Computed values

Sr$_{2}$PdO$_{3}$(001)/tetragonal barium titanate (210) by r²SCAN+rVV10 → work of separation 1.17 J/m², shortest distance across 1.96 Å, interface dipole -1.59 eV
ordered CaTe$_{0.125}$S$_{0.875}$ (space group Fm-3m) by r2SCAN meta-GGA → net magnetic moment 0.00 μB per atom
Hf3Ti3Ge2B (space group P-62m) by r2SCAN meta-GGA → shear modulus 110 GPa, Young's modulus 266 GPa
GaO$_{2}$H(100)/barium magnesium niobate (01-11) junction by r²SCAN+rVV10 with HSE06 band edges → valence offset (film less substrate) -1.97 eV, conduction offset (film less substrate) -0.707 eV
I41/amd HfSiO4(100) on P63/mmc WSe2(0001) by r²SCAN+rVV10 with HSE06 band edges → valence offset (film less substrate) -3.97 eV, conduction offset (film less substrate) 1.90 eV
Ga2 N1 Ti4(111) surface (space group P4/mmm) by r2SCAN meta-GGA → surface energy 1.80 J/m²
tungsten mononitride (10-10) deposited on rhombohedral alumina(11-23), fit 4 by r²SCAN+rVV10 with HSE06 band edges (remark: this method failed a lab check: a barrier's change between two metals on one substrate) → electron barrier 6.39 eV, hole barrier 1.80 eV
potassium tantalate (100)/tetragonal lead titanate (100) junction by r²SCAN+rVV10 with HSE06 band edges → valence offset (film less substrate) -1.92 eV, conduction offset (film less substrate) -1.35 eV
ZrNCl on Sb2Te3 by r²SCAN+rVV10 with HSE06 band edges (remark: this method failed a lab check: barrier for holes) → hole barrier from the lower sheet into the upper 2.23 eV
Al1 C2 Nb2 Zr1 (space group P6$_{3}$/mmc) by r2SCAN meta-GGA → shear modulus 136 GPa, Young's modulus 330 GPa
I4/mmm In(110) on Pmn21 Ag3PS4(110) by r²SCAN+rVV10 (remark: this method failed a lab check: work of separation) → work of separation 0.686 J/m²
titanium dioxide (101) [I4$_{1}$/amd]/cubic boron nitride (110) junction by r²SCAN+rVV10 with HSE06 band edges → valence offset (film less substrate) -1.82 eV, conduction offset (film less substrate) -4.01 eV
barium fluoride (110)/cesium bromide (110) by r²SCAN+rVV10 → work of separation 0.568 J/m², shortest distance across 3.11 Å, interface dipole -0.647 eV
gallium(II) sulfide/palladium disulfide vdW heterojunction by r²SCAN+rVV10 with HSE06 band edges (remark: this method failed a lab check: barrier for holes) → hole barrier from the lower sheet into the upper 0.649 eV
magnesium tungstate (110)/CuBSe$_{2}$(110) by r²SCAN+rVV10 → work of separation 0.640 J/m², shortest distance across 1.43 Å, interface dipole -0.309 eV
Ga$_{0.625}$In$_{0.375}$N/Ga$_{0.8125}$In$_{0.1875}$N heterojunction (substrate: ZnO(0001)) by HSE06 with spin–orbit coupling → electron barrier from the first layer into the second 0.409 eV, computed first layer's gap 1.87 eV, computed second layer's gap 2.40 eV
potassium chloride (100)/barium orthotitanate (001), fit 2 by r²SCAN+rVV10 → work of separation 0.447 J/m², shortest distance across 2.54 Å, interface dipole 1.28 eV
Cd$_{0.3125}$Hg$_{0.6875}$Te/Hg$_{0.375}$Cd$_{0.625}$Se$_{0.625}$Te$_{0.375}$ heterojunction (substrate: CdTe(110)) by HSE06 with spin–orbit coupling → electron barrier from the first layer into the second -0.198 eV, hole barrier from the first layer into the second 0.349 eV, computed first layer's gap 0.107 eV, computed second layer's gap 0.258 eV
Fm-3m TaN(100) on Cmc21 Si2N2O(010) by r²SCAN+rVV10 with HSE06 band edges (remark: this method failed a lab check: a barrier's change between two metals on one substrate) → electron barrier 4.32 eV, hole barrier 2.33 eV
trigonal silica(01-11)/lanthanum niobate (110) by r²SCAN+rVV10 → work of separation 1.29 J/m², shortest distance across 1.62 Å, interface dipole 2.16 eV
NbAu$_{2}$(11-20) deposited on MgO$_{2}$H$_{2}$(0001), fit 2 by r²SCAN+rVV10 with HSE06 band edges (remark: this method failed a lab check: a barrier's change between two metals on one substrate) → electron barrier 2.56 eV, hole barrier 3.98 eV
Fm-3m Pt(111) on Fm-3m K2Te(111), fit 2 by r²SCAN+rVV10 with HSE06 band edges (remark: this method failed a lab check: a barrier's change between two metals on one substrate) → electron barrier 0.175 eV, hole barrier 2.61 eV
iridium(100) deposited on BST50(110) [perovskite (100)] by r²SCAN+rVV10 with HSE06 band edges (remark: this method failed a lab check: a barrier's change between two metals on one substrate) → electron barrier 0.528 eV, hole barrier 2.78 eV
potassium magnesium fluoride (100)/Ba$_{3}$Nb$_{2}$O$_{8}$(01-12) junction by r²SCAN+rVV10 with HSE06 band edges → valence offset (film less substrate) -2.22 eV, conduction offset (film less substrate) 1.39 eV